DFT results

Q: What does HSE06 give for TiSi4C5 in Cm?
A: The calculated band gap Eg is 0.0 eV.

Task: estimate the PBEsol result for B7N5Sb2 in I-4m2.
Answer: density of electronic states g(E) within roughly 0.4 eV on either side of the Fermi level 0.175 states/eV per atom

Q: What does r²SCAN give for ordered Mg0.25Hg0.25Zn0.5S in P3m1?
A: The average electron effective mass is 0.19 m0.

Task: estimate the LDA result for AgCuAl2Se4 in I-42m.
Answer: ΔEf -0.6 eV per atom